Calculated properties

At the PET-MAD-S 1.6 (machine-learned potential) level, the neutral Sn vacancy in SnCuBa (space group P6_3/mmc) (24-atom supercell, elemental reference states) shows an E_form of 1.68 eV. According to PET-MAD-S 1.6 (machine-learned potential), a neutral Cu vacancy (next to 10 Cu and 2 Sn) in Cu7Sn (space group Fm-3m) (32-atom cell, Sn-rich) has an E_form of 0.69 eV. At the PET-OMAD-S (machine-learned potential) level, a neutral Ca-on-Pb antisite in CaPtPb2O6 (space group Cmmm) (30-atom cell, from the pure elements) shows an E_form of -3.49 eV. According to HSE, a neutral Ti vacancy (next to 8 Ti) in Ti3Ir (space group Fm-3m) (32-atom cell, Ir-rich) (remark: doubtful: it includes the strain energy of another functional's geometry) has an E_form of -0.74 eV. At the r²SCAN+rVV10 level, the neutral Cl vacancy (next to 1 Ag) in AuAgFr2Cl6 (space group I4/mmm) (30-atom supercell, elemental reference states) (remark: doubtful: it includes the strain energy of another functional's geometry) shows an E_form of 2.06 eV. According to GGA-PBEsol, a neutral P vacancy (site 3 of 8) in In2GaAlP4 (space group Pm) (32-atom cell, from the pure elements) has an E_form of 3.52 eV. According to r²SCAN, a neutral Ti self-interstitial in Ti4As3 (space group I-43d) (28-atom supercell, As-rich conditions) has an E_form of 4.93 eV. At the r²SCAN+SOC level, the neutral Be vacancy in BeCsBr3 (space group C2/m) (40-atom supercell, elemental reference states) (remark: doubtful: it includes the strain energy of another functional's geometry) shows an E_form of 4.71 eV.